First-principles data

Calculations on a 4-layer stack of InSe in AbbA BaaB AbbA BaaB stacking (site letters run upward through the stack, cations lowercase and anions uppercase) with HSE06-D3(BJ) on r2SCAN+rVV10 geometries (remark: not checked against measurements) yield an electrostatic potential step (vacuum above minus below) of 0.0 mV and an out-of-plane 2D polarization (positive upward) of 0.000 pC/m.

With ωB97M-V//ωB97X-D3(BJ), we obtain for the gas-phase dissociative ionization e⁻ + Mo(NtBu)2(NMe2)2 → Mo(NtBu)(NMe2)2 + NtBu⁺ (rearranged) + 2 e⁻ (remark: not checked against measurements; a ground state's spin is unsure) a thermochemical threshold energy at 0 K of 10.69 eV.

With r2SCAN+rVV10, we obtain for the reaction C5H15N2OSi* + H* → C5H16N2OSi at a full inhibitor layer of tris(dimethylamino)(methyl)silane (bound by SiMe(NMe2)3 + H* → SiC5H15N2* + C2H7N; 1.8 per nm²) on amorphous Al2O3 with 7.2 OH per nm² (1.11 nm² cell) (remark: one patch of a glass that a learned potential made; the slab has a lower form) a Bader charge of the reacting Al atom at the transition state of 2.60 e and a Bader charge of the reacting H atom at the transition state of 0.63 e.

With CCSD(T)//ωB97X-D3(BJ), we obtain for the gas-phase insertion SiCl(CH3)3 + SiH2 → CH3SiH2SiCl(CH3)CH3 (remark: the same calculation in ωB97M-V missed its lab check on activation energies) an activation enthalpy at 298 K (from separated reactants, singlet path) of 38.7 kJ/mol.

With r2SCAN on HSE06 geometries, we obtain for Al on Si's site next to interstitial Cr in diamond cubic Si in Fd-3m (charge 0, spin 5/2, about C3v symmetry, nucleus: Si with 4 Si at 2.36 Å, 4.53 Å from the atom with the most spin, mean of 3 alike) a net spin on the atom (in its Voronoi cell) of 0.009 electrons.

Calculations on *PF3 → *PF2 + *F on RuAl(100) (Al-terminated) with harmonic transition-state theory on rev-vdW-DF2 (remark: this method missed its lab check on barriers; the saddle has no imaginary mode on a rigid slab) yield a log10 of the backward rate constant in s⁻¹ (300 °C, per site at unit coverages) of 8.4 and a log10 of the reaction probability per collision from the gas (300 °C) of 0.0.

With RPBE//rev-vdW-DF2, we obtain for C15 ZrZn2 in Fd-3m (remark: only collinear orders in a small cell were searched) a net magnetic moment per formula unit of 0.93 μB and a largest atomic moment of 0.78 μB.

With r2SCAN, we obtain for Ti on Pt's site at the intrinsic stacking fault on (111) in Pt in Fm-3m (remark: this method missed its lab check) a change in the fault energy per 1% of sites (estimated for a dilute random solution) of -5.8 mJ/m².

Calculations on a Ga atom (bonded to 5 O; to 4 O without the defect; 3.58 Å from the defect) at interstitial H (charge -1; as H on metal; nearest metals Ga at 1.5 Å, Ga at 2.9 Å, Ga at 2.9 Å, Ga at 3.0 Å and Ga at 3.0 Å) in Ga2O3 (amorphous) with r2SCAN (remark: not checked against measurements; a learned potential made the glass; usually not the lowest form at this charge; includes a lasting rearrangement of the glass; without the cell's charged background, about 0.2 eV higher per unit of positive charge; with the core hole its sign may differ) yield an initial-state Ga 1s binding-energy shift (relative to its element's mean in the defect-free film) of -0.01 eV and an initial-state Ga 1s binding-energy shift (relative to the same atom without the defect) of 0.05 eV.

With PBEsol ΔSCF on HSE06 geometries, we obtain for an O atom (bonded to 2 Ga at 1.78 to 1.93 Å and 1 Al at 1.92 Å; 2.7 Å from the defect's centre; 0.7 Å into the amorphous InGaZnO4 from the interface) at an O vacancy with added F (charge +1; 2.3 Å into the amorphous InGaZnO4 from the interface) in a stack of amorphous Al2O3 on amorphous InGaZnO4 (remark: atoms' shifts narrowly missed their lab check; one small model of the interface) a core-level O 1s binding-energy shift (relative to the same atom without the defect) of 0.87 eV, an initial-state part of the O 1s shift (relative to the same atom without the defect) of 0.79 eV and a final-state (screening) part of the O 1s shift (relative to the same atom without the defect) of 0.08 eV.

Calculations on the Os_{Si} defect in α-quartz SiO2 in P3221 (total spin moment of 2 μB in the +2 charge state and 1 μB in the +1 charge state) with HISS (remark: the spin is unsure; such values missed their lab check) yield a vertical emission energy if radiative (electron capture at charge +2) of 6.21 eV and a vertical photoionization energy (hole release from charge +2) of 2.76 eV.

Calculations on Si randomly substituted for Co in Co in P63/mmc (6.2 for every 100 sites of the host lattice, starting from ferromagnetic order) with PBEsol yield a density of 9.20 g/cm³ and a volume change from the perfect crystal with as many sites (uncertain by 0.5 points or more) of -0.1 %.